First-principles data

crystal & symmetry & case & method & work function [eV] \\
\hline
RuRh2(103) surface & I4/mmm & - & r2SCAN meta-GGA & 5.08 \\
Ti4NiBi2(110) surface & I4/mcm & without spin polarization & r2SCAN meta-GGA & 4.75 \\
DyPdIn5 & P4/mmm & (001) surface & r2SCAN meta-GGA & 4.23 \\
SrRh3Ge2 & P6/mmm & (21-31) surface & r²SCAN+rVV10 & 4.05 \\
Hf2Si & I4/mcm & (112) surface & DFT (PBEsol) & 3.63 \\
CaPd2Al3(20-21) surface & P6/mmm & - & r2SCAN meta-GGA & 3.85 \\
TiNb2(311) surface & C2/m & - & r2SCAN meta-GGA & 4.48 \\
Pd3P & Pnma & (031) surface & r2SCAN meta-GGA & 4.90 \\